{"formula": "Sr2AgGa", "sg": "Amm2", "xc": "OFR2", "DOS near EF (about ±0.4 eV) [states/eV per atom]": 0.796}
{"formula": "K₂MnF₅", "sg": "P4/mmm, tetragonal", "xc": "HSE06", "remark": "not the ground state", "calculated bandgap energy [eV]": 2.93}
{"formula": "InAl₃P₂Sb₂", "sg": "Cm, monoclinic", "xc": "r²SCAN", "average electron effective mass [m_0]": 0.14}
{"formula": "Rb₂AcOsO₆", "sg": "Fm3̄m, cubic", "case": "Ba at the Rb position, 1/8 substitution", "xc": "HSE06", "DOS near EF (about ±0.4 eV) [states/eV per atom]": 0.488}
{"formula": "Ca₂Cu₂PAs", "sg": "P6̄m2, hexagonal", "case": "(112̄0) slab, t_film = 6.1 Å", "xc": "N12-SX", "electron affinity [eV]": 3.16}
{"formula": "In₄Ga₃P₂As₅", "sg": "R3m, rhombohedral", "case": "neutral missing As atom (site 1 of 5), 42-atom host supercell, chemical potentials taken from the elemental phases", "xc": "LDA", "remark": "doubtful: it includes the strain energy of another functional's geometry", "ΔEf [eV]": 2.40}
{"formula": "CsAgTeS3", "sg": "P21/c", "case": "(001) surface, 4.1 Å film", "xc": "PBEsol", "IP [eV]": 4.34}
{"formula": "K₂Ag₂GeSe₄", "sg": "Fddd, orthorhombic", "case": "Ra at the K position, 1/8 substitution", "xc": "r²SCAN", "length of lattice vector a [Å]": 6.581, "length of lattice vector b [Å]": 13.89, "c-axis lattice parameter [Å]": 22.25, "average distance from the dopant site to its 17 nearest neighbors [Å]": 3.875, "ΔV/V (per-atom volumes) [%]": 0.917}
{"formula": "Fr₂NiO₂", "sg": "I4/mmm, tetragonal", "case": "F at the O position, 1/10 substitution", "xc": "r²SCAN", "length of lattice vector a [Å]": 4.487, "c-axis lattice parameter [Å]": 13.85, "average distance from the dopant site to its nearest neighbor [Å]": 1.839, "ΔV/V (per-atom volumes) [%]": -0.216}
{"formula": "In₃Ga₃As₄Sb₂", "sg": "Pmm2, orthorhombic", "xc": "HSE06", "calculated width of the largest electronic gap close to EF [eV]": 0.242, "calculated electronic gap between occupied and empty levels [eV]": 0.242}
{"formula": "AgCu9", "sg": "Cmmm", "case": "neutral Ag vacancy, 50-atom cell", "xc": "HSE06", "DOS near EF (about ±0.4 eV) [states/eV per atom]": 0.206}
{"formula": "Ti₂VGe₂", "sg": "P4/mbm, tetragonal", "case": "(100) slab, t_film = 13.1 Å", "xc": "PBEsol", "E_surf [J/m²]": 2.51}
{"formula": "Ag5In2Sn2", "sg": "P-1", "case": "(010) surface, 20.3 Å film", "xc": "PET-OMAD-S (machine-learned potential)", "E_surf [J/m²]": 0.64}
{"formula": "Hg₅ZnTe₆", "sg": "P3m1, trigonal", "case": "neutral missing Hg atom (site 5 of 5), 48-atom host supercell, chemical potentials taken from the elemental phases", "xc": "r²SCAN", "ΔEf [eV]": 1.57}
{"formula": "IrCo₄Ni₃", "sg": "P3m1, trigonal", "case": "(112̄0) slab, t_film = 5.1 Å", "xc": "PBEsol", "magnetic moment [μB per atom]": 1.13}
{"formula": "ZnPbSe2", "sg": "P4/mmm", "xc": "HSE06", "bulk modulus [GPa]": 57}